Computed values

Calculations on Ti2Ru3As2 [R3m] with r2SCAN yield a single-crystal elastic constant C11 of 342 GPa, a single-crystal elastic constant C12 of 147 GPa, a single-crystal elastic constant C13 of 147 GPa, a single-crystal elastic constant C33 of 314 GPa, a single-crystal elastic constant C44 of 77.8 GPa and a single-crystal elastic constant C14 of -2.0 GPa.
With r2SCAN, we obtain for tetragonal PdRuTi$_{2}$Sb$_{2}$ [I-42d, tetragonal] a single-crystal elastic constant C11 of 211 GPa, a single-crystal elastic constant C12 of 112 GPa, a single-crystal elastic constant C13 of 113 GPa, a single-crystal elastic constant C33 of 215 GPa, a single-crystal elastic constant C44 of 62.5 GPa and a single-crystal elastic constant C66 of 59.6 GPa.
With r2SCAN, we obtain for rhombohedral HfSc$_{2}$MgO$_{6}$ [R3, rhombohedral] a single-crystal elastic constant C11 of 315 GPa, a single-crystal elastic constant C12 of 146 GPa, a single-crystal elastic constant C13 of 104 GPa, a single-crystal elastic constant C33 of 258 GPa, a single-crystal elastic constant C44 of 84.9 GPa and a single-crystal elastic constant C14 of 13.4 GPa.
With r2SCAN+rVV10 and r2SCAN, we obtain for orthorhombic SnAu$_{2}$S$_{3}$ [Cmc2$_{1}$, orthorhombic] a single-crystal elastic constant C44 of 25.5 GPa, a single-crystal elastic constant C55 of 7.6 GPa and a single-crystal elastic constant C66 of 7.4 GPa.
With r2SCAN, we obtain for BaSr11Al4O16F4 [P422] a single-crystal elastic constant C11 of 159 GPa, a single-crystal elastic constant C12 of 63.4 GPa, a single-crystal elastic constant C13 of 65.1 GPa, a single-crystal elastic constant C33 of 205 GPa, a single-crystal elastic constant C44 of 70.8 GPa and a single-crystal elastic constant C66 of 60.2 GPa.
With r2SCAN, we obtain for hexagonal La$_{4}$CaSi$_{3}$O$_{13}$ [P6$_{3}$, hexagonal] a single-crystal elastic constant C11 of 191 GPa, a single-crystal elastic constant C12 of 80.0 GPa, a single-crystal elastic constant C13 of 81.7 GPa, a single-crystal elastic constant C33 of 233 GPa and a single-crystal elastic constant C44 of 47.0 GPa.
With r2SCAN, we obtain for hexagonal Ta$_{6}$Ba$_{3}$Si$_{4}$O$_{26}$ [P-62m, hexagonal] a single-crystal elastic constant C11 of 261 GPa, a single-crystal elastic constant C12 of 90.4 GPa, a single-crystal elastic constant C13 of 18.5 GPa, a single-crystal elastic constant C33 of 237 GPa and a single-crystal elastic constant C44 of 64.8 GPa.
Calculations on MgHgS2 [Pna21] with r2SCAN yield a single-crystal elastic constant C44 of 15.1 GPa, a single-crystal elastic constant C55 of 14.7 GPa and a single-crystal elastic constant C66 of 16.7 GPa.
Calculations on monoclinic SnBa$_{2}$OF$_{6}$ [Cc, monoclinic] with r2SCAN yield a single-crystal elastic constant C11 of 92.2 GPa, a single-crystal elastic constant C12 of 42.5 GPa, a single-crystal elastic constant C13 of 39.9 GPa, a single-crystal elastic constant C22 of 89.0 GPa, a single-crystal elastic constant C23 of 50.2 GPa and a single-crystal elastic constant C33 of 118 GPa.
With r2SCAN, we obtain for CuAl5Se8 [C2] a single-crystal elastic constant C46 of 0.3 GPa.
Calculations on orthorhombic RuY$_{3}$O$_{7}$ [Amm2, orthorhombic] with r2SCAN and HSE06 yield a single-crystal elastic constant C44 of 87.9 GPa, a single-crystal elastic constant C55 of 74.5 GPa and a single-crystal elastic constant C66 of 107 GPa.
Calculations on Mg3HgSe4 [Pmn21] with r2SCAN+rVV10 and r2SCAN yield a single-crystal elastic constant C44 of 13.4 GPa, a single-crystal elastic constant C55 of 13.4 GPa and a single-crystal elastic constant C66 of 14.7 GPa.
With r2SCAN+U and HSE06, we obtain for monoclinic FeCo$_{3}$Se$_{4}$ [Cm, monoclinic] a single-crystal elastic constant C11 of 60.2 GPa, a single-crystal elastic constant C12 of 15.6 GPa, a single-crystal elastic constant C13 of 19.7 GPa, a single-crystal elastic constant C22 of 61.0 GPa, a single-crystal elastic constant C23 of 19.2 GPa and a single-crystal elastic constant C33 of 49.7 GPa.
Calculations on monoclinic Fe$_{2}$LuO$_{4}$ [Pm, monoclinic] with r2SCAN+U and HSE06 yield a single-crystal elastic constant C46 of 1.3 GPa.
Calculations on tetragonal In$_{2}$AgPSe$_{2}$ [I-4m2, tetragonal] with r2SCAN+rVV10 and r2SCAN yield a single-crystal elastic constant C11 of 92.0 GPa, a single-crystal elastic constant C12 of 33.8 GPa, a single-crystal elastic constant C13 of 51.1 GPa, a single-crystal elastic constant C33 of 76.5 GPa, a single-crystal elastic constant C44 of 18.6 GPa and a single-crystal elastic constant C66 of 10.6 GPa.
Calculations on monoclinic In$_{4}$MnZnS$_{8}$ [Cm, monoclinic] with r2SCAN+rVV10 and PBEsol+U yield a single-crystal elastic constant C44 of 27.9 GPa, a single-crystal elastic constant C55 of 13.7 GPa, a single-crystal elastic constant C66 of 12.0 GPa, a single-crystal elastic constant C15 of 0.9 GPa, a single-crystal elastic constant C25 of 1.7 GPa and a single-crystal elastic constant C35 of -7.9 GPa.
With r2SCAN, we obtain for Sr2Al2O5 [Ima2] a single-crystal elastic constant C11 of 168 GPa, a single-crystal elastic constant C12 of 120 GPa, a single-crystal elastic constant C13 of 114 GPa, a single-crystal elastic constant C22 of 249 GPa, a single-crystal elastic constant C23 of 53.3 GPa and a single-crystal elastic constant C33 of 278 GPa.
With r2SCAN+rVV10 and r2SCAN, we obtain for orthorhombic Zn(NH$_{3}$)CO$_{3}$ [Pna2$_{1}$, orthorhombic] a single-crystal elastic constant C11 of 38.6 GPa, a single-crystal elastic constant C12 of 18.5 GPa, a single-crystal elastic constant C13 of 14.3 GPa, a single-crystal elastic constant C22 of 61.0 GPa, a single-crystal elastic constant C23 of 28.9 GPa and a single-crystal elastic constant C33 of 27.1 GPa.
Calculations on Na3Sr(CO3)(PO4) [P21] with r2SCAN yield a single-crystal elastic constant C46 of -2.9 GPa.
Calculations on MgHgTe2 [R3m] with r2SCAN+rVV10 and r2SCAN yield a single-crystal elastic constant C11 of 63.6 GPa, a single-crystal elastic constant C12 of 33.1 GPa, a single-crystal elastic constant C13 of 27.6 GPa, a single-crystal elastic constant C33 of 62.4 GPa, a single-crystal elastic constant C44 of 11.1 GPa and a single-crystal elastic constant C14 of -5.3 GPa.
Calculations on CuCdAlS3 [Cm] with r2SCAN yield a single-crystal elastic constant C44 of 34.2 GPa, a single-crystal elastic constant C55 of 31.1 GPa, a single-crystal elastic constant C66 of 18.2 GPa, a single-crystal elastic constant C15 of -3.5 GPa, a single-crystal elastic constant C25 of -8.9 GPa and a single-crystal elastic constant C35 of 13.8 GPa.
With r2SCAN+rVV10 and r2SCAN, we obtain for orthorhombic dipotassium pentasulfide [P2$_{1}$2$_{1}$2$_{1}$, orthorhombic] a single-crystal elastic constant C44 of 8.7 GPa, a single-crystal elastic constant C55 of 8.7 GPa and a single-crystal elastic constant C66 of 9.1 GPa.
Calculations on monoclinic Zr(H$_{2}$PO$_{4}$)(PO$_{4}$)·2H$_{2}$O [P2$_{1}$, monoclinic] with r2SCAN+rVV10 and r2SCAN yield a single-crystal elastic constant C11 of 89.0 GPa, a single-crystal elastic constant C12 of 8.3 GPa, a single-crystal elastic constant C13 of 12.2 GPa, a single-crystal elastic constant C22 of 149 GPa, a single-crystal elastic constant C23 of 7.6 GPa and a single-crystal elastic constant C33 of 30.6 GPa.
With r2SCAN, we obtain for KH2PO3S [Cm] a single-crystal elastic constant C44 of 11.0 GPa, a single-crystal elastic constant C55 of 15.8 GPa, a single-crystal elastic constant C66 of 24.0 GPa, a single-crystal elastic constant C15 of 1.5 GPa, a single-crystal elastic constant C25 of -3.3 GPa and a single-crystal elastic constant C35 of 3.3 GPa.
Calculations on orthorhombic BeZnTe$_{2}$ [Pna2$_{1}$, orthorhombic] with r2SCAN+rVV10 and r2SCAN yield a single-crystal elastic constant C11 of 102 GPa, a single-crystal elastic constant C12 of 38.0 GPa, a single-crystal elastic constant C13 of 25.2 GPa, a single-crystal elastic constant C22 of 104 GPa, a single-crystal elastic constant C23 of 25.8 GPa and a single-crystal elastic constant C33 of 123 GPa.
With r2SCAN+U and HSE06, we obtain for Mg2MoO4 [P4122] a single-crystal elastic constant C11 of 278 GPa, a single-crystal elastic constant C12 of 69.5 GPa, a single-crystal elastic constant C13 of 113 GPa, a single-crystal elastic constant C33 of 215 GPa, a single-crystal elastic constant C44 of 69.0 GPa and a single-crystal elastic constant C66 of 44.9 GPa.
Calculations on tetragonal FeCuLuBaO$_{5}$ [P4mm, tetragonal] with r2SCAN+U and HSE06 yield a single-crystal elastic constant C11 of 281 GPa, a single-crystal elastic constant C12 of 168 GPa, a single-crystal elastic constant C13 of 71.6 GPa, a single-crystal elastic constant C33 of 103 GPa, a single-crystal elastic constant C44 of 50.5 GPa and a single-crystal elastic constant C66 of 130 GPa.
Calculations on weberite-type TaSm$_{3}$O$_{7}$ [C222$_{1}$, orthorhombic] with r2SCAN yield a single-crystal elastic constant C44 of 106 GPa, a single-crystal elastic constant C55 of 87.2 GPa and a single-crystal elastic constant C66 of 76.1 GPa.
With r2SCAN+rVV10 and r2SCAN, we obtain for orthorhombic Sn$_{2}$SeS [Pmc2$_{1}$, orthorhombic] a single-crystal elastic constant C44 of 22.5 GPa, a single-crystal elastic constant C55 of 22.6 GPa and a single-crystal elastic constant C66 of 36.3 GPa.
With r2SCAN+rVV10 and r2SCAN, we obtain for Li2SnSe3 [Cc] a single-crystal elastic constant C11 of 45.0 GPa, a single-crystal elastic constant C12 of 22.2 GPa, a single-crystal elastic constant C13 of 21.6 GPa, a single-crystal elastic constant C22 of 43.5 GPa, a single-crystal elastic constant C23 of 20.3 GPa and a single-crystal elastic constant C33 of 56.5 GPa.
Calculations on AsOF [Cc] with r2SCAN+rVV10 and r2SCAN yield a single-crystal elastic constant C44 of 11.1 GPa, a single-crystal elastic constant C55 of 3.7 GPa, a single-crystal elastic constant C66 of 3.6 GPa, a single-crystal elastic constant C15 of 2.0 GPa, a single-crystal elastic constant C25 of -0.7 GPa and a single-crystal elastic constant C35 of -4.3 GPa.
Calculations on Al2SiTe [I-42d] with r2SCAN+rVV10 and r2SCAN yield a single-crystal elastic constant C11 of 89.2 GPa, a single-crystal elastic constant C12 of 45.0 GPa, a single-crystal elastic constant C13 of 44.4 GPa, a single-crystal elastic constant C33 of 93.3 GPa, a single-crystal elastic constant C44 of 41.4 GPa and a single-crystal elastic constant C66 of 41.9 GPa.